Calculated properties

At the r2SCAN+rVV10 level, a freestanding (100)-oriented ZrO2 thin film 2 cation layers thick, cut from the ferroelectric orthorhombic Pca2_1 phase (polar c axis, 2 O replaced with F (2 F per O) on each face of a 26 Å² surface cell) (remark: not checked against measurements) shows an effective coordination number in cation layer 1 from the surface, averaged over both faces of 6.6.
At the r2SCAN+rVV10 level, a freestanding HfO2 membrane with (111) faces and 5 cation layers, derived from the monoclinic P21/c polymorph (3 H2O(ads) per side per cell, cell area 49 Å²) (remark: not checked against measurements) shows an effective coordination number in cation layer 1 from the surface, averaged over both faces of 6.5, an effective coordination number in cation layer 2 from the surface, averaged over both faces of 6.7 and an effective coordination number in cation layer 3 from the surface, averaged over both faces of 6.7.
According to r2SCAN+rVV10, a free-standing (010) film of 4 cation layers cut from polar orthorhombic (Pca21) Hf0.5Zr0.5O2 (polar axis c, Hf and Zr in alternate planes, in-plane lattice relaxed, with areas as cut, bare) (remark: not checked against measurements) has an effective coordination number in cation layer 1 from the surface, averaged over both faces of 5.4 and an effective coordination number in cation layer 2 from the surface, averaged over both faces of 6.8.
According to r2SCAN+rVV10, a free-standing (100) film of 6 cation layers cut from rutile (P42/mnm) TiO2 (2×2 cell, with 3 × (O replaced by 2 F) on each face per 54 Å² cell) (remark: not checked against measurements) has an effective coordination number in cation layer 1 from the surface, averaged over both faces of 4.7, an effective coordination number in cation layer 2 from the surface, averaged over both faces of 5.75 and an effective coordination number in cation layer 3 from the surface, averaged over both faces of 5.9.